First-principles data

beta-silicon nitride, C_Si–Mg_Si center, most favourable atomic arrangement for each defect charge / DD-r²SCAN (remark: the supercell may bias an open shell's anisotropy; not checked against measurements) / dΔE_f/dε for (001) in-plane biaxial strain (positive in tension), q = -1, ε_F = 0 at the VBM: -235 meV/% / rate of change of the formation energy with uniaxial-stress tensile strain along [100], q = -1, Fermi energy at the valence band edge, lowest value over orientations: -182 meV/% / strain coefficient of the formation energy (tension positive) for uniaxial loading along [100] with free lateral relaxation, most positive over orientations, charge -1, Fermi level at E_V: 60 meV/%
an extra Bi atom in amorphous TiSi, relaxed from the largest voids, mean over sites / PBEsol on r²SCAN geometries (remark: the same calculation in r2SCAN missed its lab check; a learned potential made the glass; single hops understate the barrier to diffusion) / minimum migration energy for one hop: 1.94 eV / saddle-point solution energy of the lowest-barrier hop vs. bulk Bi: 3.52 eV